Calculated properties

Formula & Case & Functional & Remark & Result \\
\hline
surface obtained by adding 3.1 F atoms per nm² to bare Al(100) & recoil ejection of AlF from the surface, outward normal recoil on the AlF moiety as a whole, bridging ligands shared with neighbours included, surface coordination 7 Al-Al/1 F-Al, Al 3.82 Å down from the highest atom, 1.27 nm² surface cell, 0 K, 5.907 eV, one trajectory, ejecta defined as the kicked atoms with ligands still bound, less any that have separated & r2SCAN molecular dynamics & - & Δz$_{frag}$ at t = 155.12 fs 3.53 angstrom; Δz$_{frag}$ at t = 194.35 fs 4.04 angstrom; Δz$_{frag}$ at t = 249.92 fs 4.51 angstrom; Δz$_{frag}$ at t = 312 fs 5.02 angstrom; Δz$_{frag}$ at t = 347.32 fs 5.51 angstrom \\
reconstructed bare monoclinic HfO$_{2}$(001) with O then replaced by 2 Br at 0.9 per nm² & recoil ejection of HfBr from the surface, kick along the outward normal to the group HfBr as a whole with ligands that it shared with its neighbours, which has 4 Hf-O and 1 Hf-Br bonds to the surface and whose Hf lies 1.93 Å below the highest atom, 1.06 nm² cell at 0 K, one trajectory after a recoil of 22.05 eV, the departing fragment being the kicked atoms with any ligands that hung on them, less any that have broken away & r2SCAN molecular dynamics & - & Δz$_{frag}$ at t = 118.91 fs 3.54 angstrom; Δz$_{frag}$ at t = 142.34 fs 4.00 angstrom; Δz$_{frag}$ at t = 175.34 fs 4.53 angstrom; Δz$_{frag}$ at t = 211.34 fs 5.02 angstrom; Δz$_{frag}$ at t = 250.34 fs 5.53 angstrom \\
initially bare amorphous InGaZnO4, then modified (O replaced by 2 Br: 3.4 per nm²) & recoil ejection of InBr from the surface, kick along the outward normal to the group InBr as a whole, which has 3 In-O and 2 In-Br bonds to the surface and whose In lies 1.86 Å below the highest atom, 1.16 nm² cell at 0 K, one trajectory after a recoil of 8.879 eV, the departing fragment being the kicked atoms with any ligands that hung on them, less any that have broken away & r2SCAN molecular dynamics & a learned potential made the glass & Δz$_{frag}$ at t = 20.04 fs 0.58 angstrom; Δz$_{frag}$ at t = 38.04 fs 1.05 angstrom; Δz$_{frag}$ at t = 59.04 fs 1.53 angstrom; Δz$_{frag}$ at t = 86.04 fs 2.05 angstrom; Δz$_{frag}$ at t = 116.04 fs 2.53 angstrom; Δz$_{frag}$ at t = 152.04 fs 3.01 angstrom \\